With RPA, on RPBE's structures, we obtain for zincblende Ge0.5Si0.5(110) (space group F-43m, cubic) (sites: 1) a CO adsorption energy E_ads calculated within the random-phase approximation (RPA) of -0.55 eV.
With RPA, on RPBE's structures, we obtain for tetragonal Nb3Ir5(001) (space group P4/mmm, tetragonal) a CO adsorption energy E_ads calculated within the random-phase approximation (RPA) of -2.20 eV.
Calculations on the (010) surface of NbGaGe (space group Cmcm) (sites: 2) with RPA, on RPBE's structures yield a CO adsorption energy E_ads calculated within the random-phase approximation (RPA) of -0.97 eV.
Calculations on rhombohedral ZrTa2C2(0001) (space group R-3m, rhombohedral) (sites: 2) with RPA, on RPBE's structures yield a CO adsorption energy E_ads calculated within the random-phase approximation (RPA) of -2.17 eV.
With RPA, on RPBE's structures, we obtain for tetragonal HfIr5Ga2(001) (space group P4/mmm, tetragonal) a CO adsorption energy E_ads calculated within the random-phase approximation (RPA) of -0.71 eV.
Calculations on cubic ordered NiGa0.5Al0.5(110) (space group Fm-3m, cubic) (sites: 2) with RPA, on RPBE's structures yield a CO adsorption energy E_ads calculated within the random-phase approximation (RPA) of -0.79 eV.
With RPA, on RPBE's structures, we obtain for cubic NiGaGe(111) (space group F-43m, cubic) (sites: 2) a CO adsorption energy E_ads calculated within the random-phase approximation (RPA) of -0.92 eV.
With RPA, on RPBE's structures, we obtain for monoclinic Ni7Ge3(100) (space group C2/m, monoclinic) a CO adsorption energy E_ads calculated within the random-phase approximation (RPA) of -1.03 eV.
With RPA, on RPBE's structures, we obtain for monoclinic PtRuTe4(010) (space group P21/c, monoclinic) (sites: 2) a CO adsorption energy E_ads calculated within the random-phase approximation (RPA) of -1.53 eV.
With RPA, on RPBE's structures, we obtain for the (0001) surface of Pt3Au (space group R-3m) a CO adsorption energy E_ads calculated within the random-phase approximation (RPA) of -1.39 eV.
Calculations on cubic ThPd3(111) (space group Pm-3m, cubic) (sites: 2) with RPA, on RPBE's structures yield a CO adsorption energy E_ads calculated within the random-phase approximation (RPA) of -0.52 eV.
Calculations on trigonal Ni2Zn2Ge(11-20) (space group P-3m1, trigonal) with RPA, on RPBE's structures yield a CO adsorption energy E_ads calculated within the random-phase approximation (RPA) of -1.25 eV.
Calculations on the (010) surface of Ni2As (space group Cmc21) (sites: 2) with RPA, on RPBE's structures yield a CO adsorption energy E_ads calculated within the random-phase approximation (RPA) of -1.14 eV.
Calculations on the (001) surface of MgRh2Pb (space group Pmma) (sites: 2) with RPA, on RPBE's structures yield a CO adsorption energy E_ads calculated within the random-phase approximation (RPA) of -1.28 eV.
Calculations on tetragonal ZrVGe(001) (space group I4/mmm, tetragonal) (sites: 2) with RPA, on RPBE's structures yield a CO adsorption energy E_ads calculated within the random-phase approximation (RPA) of -1.18 eV.
Calculations on tetragonal TiTaReAg(001) (space group P4/nmm, tetragonal) (sites: 2) with RPA, on RPBE's structures yield a CO adsorption energy E_ads calculated within the random-phase approximation (RPA) of -0.42 eV.
Calculations on hexagonal Ir2Sn3(0001) (space group P63/mmc, hexagonal) (sites: 2) with RPA, on RPBE's structures yield a CO adsorption energy E_ads calculated within the random-phase approximation (RPA) of -1.07 eV.
With RPA, on RPBE's structures, we obtain for the (111) surface of LaIr2Zn2 (space group P4/mmm) a CO adsorption energy E_ads calculated within the random-phase approximation (RPA) of -1.74 eV.
Calculations on hexagonal Nb3Mo2Si3C(10-10) (space group P63/mcm, hexagonal) (sites: 2) with RPA, on RPBE's structures yield a CO adsorption energy E_ads calculated within the random-phase approximation (RPA) of -1.21 eV.